| formula | space group | system | method | remark | specific surface energy [J m-2] |
|---|---|---|---|---|---|
| Hf2RhAu3 | P4mm | (110) surface, 9.8 Å film | PBEsol | - | 1.54 |
| AgCu(001) slab | Cmmm, no. 65 | d_slab = 9.6 Å | LDA | doubtful: it includes the strain energy of another functional's geometry | 1.86 |
| Ru2Si(001) slab | C2/m, no. 12 | d_slab = 10.8 Å | PET-OMAD-S (machine-learned potential) | - | 2.54 |
| V3PtN(100) slab | C2/m, no. 12 | d_slab = 4.4 Å | PBEsol | - | 2.74 |
| WTi3C4(100) slab | I4/mmm, no. 139 | d_slab = 6.4 Å | PET-OMat-S (machine-learned potential) | - | 1.43 |
| VCo4Al5 | P4/mmm | (110) surface, 5.9 Å film | PBEsol | doubtful | 2.36 |
| HfNiSi2(100) slab | P4/nmm, no. 129 | d_slab = 7.3 Å | r²SCAN+rVV10 | - | 2.24 |
| HfAuIn | I4/mmm | (110) surface, 7.2 Å film | r²SCAN+SOC | doubtful: it includes the strain energy of another functional's geometry | 1.21 |
| MgPt5Pd2 | I4/mmm | (100) surface, 7.8 Å film | EAM (force field) | - | 1.75 |
| RhInBi(110) slab | F-43m, no. 216 | d_slab = 16.0 Å | MACE-MPA-0 (machine-learned potential) | - | 0.58 |
| Hf4CN3(10-10) slab | P-3m1, no. 164 | d_slab = 10.9 Å | HSE06 | doubtful: it includes the strain energy of another functional's geometry | 2.42 |
| AgCuTeO(100) slab | P4/nmm, no. 129 | d_slab = 7.5 Å | MACE-MPA-0 (machine-learned potential) | - | 0.15 |
| Ti7Rh | Immm | (100) surface, 6.1 Å film | PET-OMAD-S (machine-learned potential) | - | 2.02 |
| Nb2C(11-20) slab | P-3m1, no. 164 | d_slab = 7.8 Å | SevenNet-0 (machine-learned potential) | - | 2.79 |
| RuRh3(100) slab | I4/mmm, no. 139 | d_slab = 7.5 Å | r2SCAN | - | 2.84 |
| RhCo | P4/mmm | (101) surface, 10.5 Å film | r2SCAN | - | 2.06 |
| Pt5Zn4Ga | P4/mmm | (101) surface, 8.4 Å film | r2SCAN | doubtful: it includes the strain energy of another functional's geometry | 1.60 |
| PdCuGa(100) slab | I4mm, no. 107 | d_slab = 7.7 Å | PET-MAD-S 1.6 (machine-learned potential) | - | 1.56 |
| MoCo3Al2(101) slab | P4/mmm, no. 123 | d_slab = 13.1 Å | HSE06 | doubtful: it includes the strain energy of another functional's geometry | 2.97 |
| Mg5Pd4Sn(110) slab | P4/mmm, no. 123 | d_slab = 8.8 Å | SevenNet-l3i5 (machine-learned potential) | - | 0.77 |
| Hf2V2C3(001) slab | C2/m, no. 12 | d_slab = 14.9 Å | HISS | doubtful: it includes the strain energy of another functional's geometry | 1.91 |
| LiTaRuSi | F-43m | (110) surface, 10.6 Å film | vdW-DF-cx | doubtful: it includes the strain energy of another functional's geometry | 2.55 |
| Ti2TaGe | P4/mmm | (110) surface, 11.7 Å film | LDA | doubtful: it includes the strain energy of another functional's geometry | 2.10 |
| FeCo2Ni4(11-20) slab | R3m, no. 160 | d_slab = 3.7 Å | PBEsol | - | 2.74 |